DFT results

With ωB97M-V/SMD//B3LYP-D4, we obtain for F⁻ attack on the germanium model cluster GeH2F-GeH3 with Ge–Ge bond rupture in aqueous solution (3 extra explicit H2O, [etchant] = 1 M, direct route, no adduct) (remark: this method missed its lab check; ωB97M-V's barriers for Ge and SiGe are far above those from measured etch rates) a Δ‡G at 25 °C (greatest increase from the reactants or any preceding local minimum) of 126.6 kJ mol⁻¹, a log10 k (Eyring, per bond, k in s⁻¹, 25 °C, 1 M etchant) of -9.4 and a log10 k_Eyring (second order, per bond, k in L mol⁻¹ s⁻¹, dilute limit, 25 °C) of -9.4.
With LC-ωPBE-D3(BJ)/SMD//B3LYP-D4, we obtain for aqueous-phase scission of the silicon–nitrogen bond in Si(OH)3-NHBH2 (a molecular model for SiBN) by H3PO4 (with 3 extra explicit water molecules and 1 M etchant, via an associative route other than the lowest route identified) (remark: this method missed its lab check; ωB97M-V's Si-N barriers are far below those from measured etch rates) a Δ‡G at 25 °C (greatest increase from the reactants or any preceding local minimum) of 100.2 kJ mol⁻¹.
With PBE0-D3(BJ)/SMD//B3LYP-D4, we obtain for the aqueous cleavage of the B-O bond of B(OH)F-OSi(OH)3 (a cluster model of borosilicate glass) by H3PO4 (3 further explicit waters, etchant at 1 mol/L, an alternative to the lowest path found, associative path) (remark: this method missed its lab check) a Δ‡G at 25 °C (greatest increase from the reactants or any preceding local minimum) of 50.9 kJ mol⁻¹.
With ωB97M-V/C-PCM//B3LYP-D4, we obtain for the aqueous reaction in which H2O2 combined with HCl oxidizes the silicon–silicon bond of SiH2(SiH3)-SiH3 (a molecular model of silicon) (extra explicit H2O: 3, etchant: 1 M and preassociated, oxidation: single-step) (remark: this method missed its lab check) a Δ‡G at 25 °C (greatest increase from the reactants or any preceding local minimum) of 142.6 kJ mol⁻¹ and a lg(k/s⁻¹) per bond from Eyring theory at 25 °C and c(preassociated etchant) = 1 mol/L of -12.2.
With PBE0-D3(BJ)/SMD//B3LYP-D4, we obtain for aqueous-phase Si–H scission by NH2O⁻ in the Si(SiH3)3-H cluster model of Si (3 additional explicit H₂O, etchant at 1 mol L⁻¹, associative reaction path) (remark: this method missed its lab check) a Δ‡G at 25 °C (greatest increase from the reactants or any preceding local minimum) of 79.5 kJ mol⁻¹ and a log10 k (Eyring, per bond, k in s⁻¹, 25 °C, 1 M etchant) of -1.1.
With DLPNO-CCSD(T)/CBS//B3LYP-D4 plus ωB97M-V/SMD solvation, we obtain for the reaction of the OH⁻ anion with MoO2(OH)–OMoO2OH (model compound for MoO3) that cleaves the Mo–O linkage in water (hydrolysis reaction, 3 additional explicit waters, etchant concentration 1 mol/L) (remark: this method missed its lab check; the metal has fewer neighbors than in many solids, so may react far more easily than its film; the metal may hold too few waters; ωB97M-V's barriers on metals are below measured ones; forms with a further bridge, which can be much lower, were left out) a Δ‡G at 25 °C (greatest increase from the reactants or any preceding local minimum) of 37.7 kJ mol⁻¹ and a log10 k (Eyring, per bond, k in s⁻¹, 25 °C, 1 M etchant) of 6.2.
With r2SCAN-D4/SMD//B3LYP-D4, we obtain for the wet-etch step in which aqueous F⁻ breaks the Si-N bond of the SiCN cluster model Si(OH)3-N(CH3)2 (3 additional explicit H₂O, etchant at 1 mol L⁻¹, associative reaction path) (remark: this method missed its lab check; ωB97M-V's Si-N barriers are far below those from measured etch rates) a Δ‡G at 25 °C (greatest increase from the reactants or any preceding local minimum) of 38.4 kJ mol⁻¹ and a log10 k (Eyring, per bond, k in s⁻¹, 25 °C, 1 M etchant) of 6.1.
Calculations on the aqueous cleavage of the Si-F bond of Si(OSiH3)3-F (a cluster model of fluorinated SiO2) by water (3 further explicit waters, in pure water, associative path) with r2SCAN-D4/SMD//B3LYP-D4 (remark: this method missed its lab check) yield a Δ‡G at 25 °C (greatest increase from the reactants or any preceding local minimum) of 54.8 kJ mol⁻¹ and a log10(k_Eyring/s⁻¹) per bond at 25 °C in pure water of 3.2.
With PBE0-D3(BJ)/SMD//B3LYP-D4, we obtain for the aqueous cleavage of the Si-O bond of Si(CH2Cl)(OH)2-OSiH3 (a cluster model of a low-k film or a silane's monolayer) by F⁻ (3 further explicit waters, etchant at 1 mol/L, associative path) (remark: this method missed its lab check) a Δ‡G at 25 °C (greatest increase from the reactants or any preceding local minimum) of 63.8 kJ mol⁻¹ and a log10 k (Eyring, per bond, k in s⁻¹, 25 °C, 1 M etchant) of 1.6.
With PBE0-D3(BJ)/SMD//B3LYP-D4, we obtain for the aqueous cleavage of the Si-C bond of Si(OH)3-CH2SiH3 (a cluster model of SiC or SiCO) by HF with H3O⁺ (3 further explicit waters, etchant at 1 mol/L, its parts already together, dissociative path) (remark: this method missed its lab check) a Δ‡G at 25 °C (greatest increase from the reactants or any preceding local minimum) of 145.1 kJ mol⁻¹ and a lg(k/s⁻¹) per bond from Eyring theory at 25 °C and c(preassociated etchant) = 1 mol/L of -12.6.
Calculations on the aqueous etch step in which HF2⁻ breaks the Si-O bond of the Ti-silicate cluster Si(OH)3-OTi(OH)3 (with 3 extra explicit water molecules and 1 M etchant, via an associative route other than the lowest route identified) with ωB97M-V/C-PCM//B3LYP-D4 (remark: this method missed its lab check; the metal has fewer neighbors than in many solids, so may react far more easily than its film; the metal may hold too few waters; forms with a further bridge, which can be much lower, were left out) yield a Δ‡G at 25 °C (greatest increase from the reactants or any preceding local minimum) of 53.1 kJ mol⁻¹.
Calculations on the aqueous oxidation of the Si-Si bond of SiH3-SiH3 (a cluster model of silicon) by H2O2 with H3O⁺ (extra explicit H2O: 3, etchant: 1 M and preassociated, oxidation: single-step) with LC-ωPBE-D3(BJ)/SMD//B3LYP-D4 (remark: this method missed its lab check) yield a Δ‡G at 25 °C (greatest increase from the reactants or any preceding local minimum) of 154.4 kJ mol⁻¹ and a lg(k/s⁻¹) per bond from Eyring theory at 25 °C and c(preassociated etchant) = 1 mol/L of -14.3.
With ωB97M-V/SMD//B3LYP-D4, we obtain for the aqueous cleavage of the Y-O bond of Y(OH)2(H2O)-OY(OH)2(H2O) (a cluster model of Y2O3) by H2O2 (keeping its O-O bond) (3 further explicit waters, etchant at 1 mol/L, an alternative to the lowest path found, a path on which the metal first binds the new group) (remark: this method missed its lab check; the metal has fewer neighbors than in many solids, so may react far more easily than its film; the metal may hold too few waters; ωB97M-V's barriers on metals are below measured ones; forms with a further bridge, which can be much lower, were left out) a Δ‡G at 25 °C (greatest increase from the reactants or any preceding local minimum) of 55.4 kJ mol⁻¹.
Calculations on the aqueous cleavage of the Si-C bond of Si(OSiH3)2(OH)-CH3 (a cluster model of a low-k organosilicate) by F⁻ (3 further explicit waters, etchant at 1 mol/L, associative path) with PBE0-D3(BJ)/SMD//B3LYP-D4 (remark: this method missed its lab check) yield a Δ‡G at 25 °C (greatest increase from the reactants or any preceding local minimum) of 170.6 kJ mol⁻¹ and a log10 k (Eyring, per bond, k in s⁻¹, 25 °C, 1 M etchant) of -17.1.
Calculations on aqueous acid attack by H3O⁺ on cluster-modeled GaP (Ga(OH)2(H2O)-PH2) with hydrolytic Ga-P bond rupture (hydrolysis reaction, 4 additional explicit waters, etchant concentration 1 mol/L) with ωB97M-V/SMD//B3LYP-D4 (remark: this method missed its lab check; the metal has fewer neighbors than in many solids, so may react far more easily than its film; the metal may hold too few waters; ωB97M-V's barriers on metals are below measured ones) yield a Δ‡G at 25 °C (greatest increase from the reactants or any preceding local minimum) of 70.5 kJ mol⁻¹ and a log10 k (Eyring, per bond, k in s⁻¹, 25 °C, 1 M etchant) of 0.4.
Calculations on the aqueous cleavage of the Si-H bond of Si(AsH2)(SiH3)(OH)-H (a cluster model of silicon with arsenic) by OH⁻ (with 3 extra explicit water molecules and 1 M etchant, via an associative route other than the lowest route identified) with LC-ωPBE-D3(BJ)/SMD//B3LYP-D4 (remark: this method missed its lab check) yield a Δ‡G at 25 °C (greatest increase from the reactants or any preceding local minimum) of 61.0 kJ mol⁻¹.
Calculations on the rupture of the Si–N bond of Si(NHSiH3)2F-NHSiH3 (a molecular model of silicon nitride) by the OH⁻ anion together with the N(CH3)4⁺ cation in water (3 additional explicit water molecules, 1 M preassociated etchant, associative pathway) with r2SCAN-D4/SMD//B3LYP-D4 (remark: this method missed its lab check; ωB97M-V's Si-N barriers are far below those from measured etch rates) yield a Δ‡G at 25 °C (greatest increase from the reactants or any preceding local minimum) of 31.7 kJ mol⁻¹ and a lg(k/s⁻¹) per bond from Eyring theory at 25 °C and c(preassociated etchant) = 1 mol/L of 7.2.
Calculations on the reaction of the H2PO4⁻ anion with Al(OH)2(H2O)–NHAl(OH)2(H2O) (model compound for AlN) that cleaves the Al–N linkage in water (1 M etchant, 3 extra explicit solvent waters, competing path to the lowest found, bond from metal to incoming group forms first) with PBE0-D3(BJ)/SMD//B3LYP-D4 (remark: this method missed its lab check; the metal has fewer neighbors than in many solids, so may react far more easily than its film; the metal may hold too few waters; ωB97M-V's barriers on metals are below measured ones; forms with a further bridge, which can be much lower, were left out) yield a Δ‡G at 25 °C (greatest increase from the reactants or any preceding local minimum) of 43.4 kJ mol⁻¹.
Calculations on the aqueous cleavage of the Ge-H bond of Ge(GeH3)3-H (a cluster model of germanium) by F⁻ (3 further explicit waters, etchant at 1 mol/L, direct path with no adduct) with PBE0-D3(BJ)/SMD//B3LYP-D4 (remark: this method missed its lab check; ωB97M-V's barriers for Ge and SiGe are far above those from measured etch rates) yield a Δ‡G at 25 °C (greatest increase from the reactants or any preceding local minimum) of 169.3 kJ mol⁻¹ and a log10 k (Eyring, per bond, k in s⁻¹, 25 °C, 1 M etchant) of -16.9.
Calculations on the aqueous cleavage of the Si-O bond of Si(CH3)3-OSiH3 (a cluster model of a low-k organosilicate) by water (helped by NH3) (3 further explicit waters, etchant at 1 mol/L, an alternative to the lowest path found, associative path) with LC-ωPBE-D3(BJ)/SMD//B3LYP-D4 (remark: this method missed its lab check) yield a Δ‡G at 25 °C (greatest increase from the reactants or any preceding local minimum) of 96.3 kJ mol⁻¹.
With ωB97M-V/SMD//B3LYP-D4, we obtain for the wet-chemical step in which aqueous OH⁻ breaks the Si-F bond on post-halogen-etch silicon (modeled as the cluster Si(SiH3)3-F) (4 additional explicit H₂O, etchant at 1 mol L⁻¹, associative reaction path) (remark: this method missed its lab check) a Δ‡G at 25 °C (greatest increase from the reactants or any preceding local minimum) of 19.6 kJ mol⁻¹ and a log10 k (Eyring, per bond, k in s⁻¹, 25 °C, 1 M etchant) of 9.4.
Calculations on H3PO4-assisted hydrolysis of the Si–O bond in the SiO2 cluster model Si(OH)F2-OSi(OH)3 in aqueous solution (with 3 extra explicit water molecules and 1 M etchant, via an associative route other than the lowest route identified) with PBE0-D3(BJ)/SMD//B3LYP-D4 (remark: this method missed its lab check) yield a Δ‡G at 25 °C (greatest increase from the reactants or any preceding local minimum) of 63.3 kJ mol⁻¹.
Calculations on the wet-etch step in which aqueous F⁻ breaks the Ge-Si bond of the SiGe cluster model Ge(SiH3)(OH)2-SiH3 (1 M etchant, 2 more waters treated explicitly, direct channel with no intermediate adduct, distinct from the lowest-lying path found) with LC-ωPBE-D3(BJ)/SMD//B3LYP-D4 (remark: this method missed its lab check; rough, as a constrained structure stands in for a saddle; ωB97M-V's barriers for Ge and SiGe are far above those from measured etch rates) yield a Δ‡G at 25 °C (greatest increase from the reactants or any preceding local minimum) of 125.4 kJ mol⁻¹.
Calculations on the cleavage of the Si–N bond of the silicon nitride cluster model Si(NH2)3-N(SiH3)2 by NH3 in aqueous solution (3 additional explicit H₂O, etchant at 1 mol L⁻¹, associative reaction path) with r2SCAN-D4/SMD//B3LYP-D4 (remark: this method missed its lab check; ωB97M-V's Si-N barriers are far below those from measured etch rates) yield a Δ‡G at 25 °C (greatest increase from the reactants or any preceding local minimum) of 112.6 kJ mol⁻¹ and a log10 k (Eyring, per bond, k in s⁻¹, 25 °C, 1 M etchant) of -6.9.
With ωB97M-V/SMD//B3LYP-D4, we obtain for the aqueous oxidation of the Si-Si bond of Si(SiH3)(PH2)(OH)-SiH3 (a cluster model of silicon with phosphorus) by H2O2 (3 further explicit waters, etchant at 1 mol/L, an alternative to the lowest path found, multistep oxidation) (remark: this method missed its lab check) a Δ‡G at 25 °C (greatest increase from the reactants or any preceding local minimum) of 112.5 kJ mol⁻¹.
Calculations on HF-assisted water attack on Si(SiH3)3–Br (molecular model of halogen-etched silicon) with Si–Br bond rupture in aqueous solution (1 M etchant, 3 more waters treated explicitly, direct channel with no intermediate adduct, distinct from the lowest-lying path found) with r2SCAN-D4/SMD//B3LYP-D4 (remark: this method missed its lab check) yield a Δ‡G at 25 °C (greatest increase from the reactants or any preceding local minimum) of 48.8 kJ mol⁻¹.
Calculations on the aqueous cleavage of the Si-Ge bond of Si(OSiH3)(GeH3)2-GeH3 (a cluster model of SiGe under its native oxide) by HF (with 3 extra explicit water molecules and 1 M etchant, via an associative route other than the lowest route identified) with LC-ωPBE-D3(BJ)/SMD//B3LYP-D4 (remark: this method missed its lab check; ωB97M-V's barriers for Ge and SiGe are far above those from measured etch rates) yield a Δ‡G at 25 °C (greatest increase from the reactants or any preceding local minimum) of 97.6 kJ mol⁻¹.
With ωB97M-V/SMD//B3LYP-D4, we obtain for Si–H bond cleavage in SiF3-H by OH⁻ in aqueous solution (3 additional explicit H₂O, etchant at 1 mol L⁻¹, associative reaction path) (remark: this method missed its lab check) a Δ‡G at 25 °C (greatest increase from the reactants or any preceding local minimum) of 97.7 kJ mol⁻¹ and a log10 k (Eyring, per bond, k in s⁻¹, 25 °C, 1 M etchant) of -4.3.
Calculations on the aqueous cleavage of the Si-N bond of Si(NH2)3-NHSiF3 (a cluster model of silicon nitride) by water (3 further explicit waters, in pure water, associative path) with ωB97M-V/C-PCM//B3LYP-D4 (remark: this method missed its lab check; probably overstates the barrier, as another protonated group would leave first; ωB97M-V's Si-N barriers are far below those from measured etch rates) yield a ΔG‡(25 °C, largest rise from reactants or any earlier minimum, incl. off-path) of 87.5 kJ mol⁻¹ and a log10(k_Eyring/s⁻¹) per bond at 25 °C in pure water of -2.5.
With DLPNO-CCSD(T)/CBS//B3LYP-D4 plus ωB97M-V/SMD solvation, we obtain for aqueous-phase scission of the indium–arsenic bond in In(OH)2(H2O)-AsH2 (a molecular model for InAs) by HCl (route starting with metal binding of the new group, in 1 M pre-associated etchant with 3 extra explicit solvent waters) (remark: this method missed its lab check; the metal has fewer neighbors than in many solids, so may react far more easily than its film; the metal may hold too few waters; ωB97M-V's barriers on metals are below measured ones) a Δ‡G at 25 °C (greatest increase from the reactants or any preceding local minimum) of 108.0 kJ mol⁻¹ and a lg(k/s⁻¹) per bond from Eyring theory at 25 °C and c(preassociated etchant) = 1 mol/L of -6.1.
Calculations on the wet-etch step in which aqueous F⁻ breaks the Sn-O bond of the SnO2 cluster model Sn(OH)3-OSn(OH)3 (pathway with the entering group first bound to the metal, at 1 M etchant with 2 more explicit waters) with PBE0-D3(BJ)/SMD//B3LYP-D4 (remark: this method missed its lab check; the metal has fewer neighbors than in many solids, so may react far more easily than its film; the metal may hold too few waters; ωB97M-V's barriers on metals are below measured ones; forms with a further bridge, which can be much lower, were left out) yield a Δ‡G at 25 °C (greatest increase from the reactants or any preceding local minimum) of 40.9 kJ mol⁻¹ and a log10 k (Eyring, per bond, k in s⁻¹, 25 °C, 1 M etchant) of 5.6.
Calculations on rupture of the Si–O linkage of Si(OH)F2-OSiH3 (a molecular model of SiO2) on attack by HF together with CH3COOH in water (3 additional explicit water molecules, 1 M preassociated etchant, associative pathway) with PBE0-D3(BJ)/SMD//B3LYP-D4 (remark: this method missed its lab check) yield a Δ‡G at 25 °C (greatest increase from the reactants or any preceding local minimum) of 38.4 kJ mol⁻¹ and a lg(k/s⁻¹) per bond from Eyring theory at 25 °C and c(preassociated etchant) = 1 mol/L of 6.1.